Q: What does DFT-PBEsol give for the band of the Si-O stretch of O bonded to Hf and Si (mixed with the Si-O stretch of OH bonded to Si; the higher in wavenumber of 2 such; one mode per cell) at the reacting site after the step O-H* + O-Hf(C5H5)(NMe2)2* → (O)2Hf(C5H5)(NMe2)* + HNMe2 (earlier: HfCp(NMe2)3 binds at O-H and loses NMe2 as HNMe2) on amorphous SiO2 surface carrying 4.1 × 10¹⁴ OH/cm² (slab model with a cell area of 1.5 nm²) (remark: not checked against measurements; one small patch, and a learned potential made the glass; the product may have lower forms; rough, from few k-points)?
A: The absolute IR intensity A per cell (E ∥ surface, both directions summed) is 50 km/mol.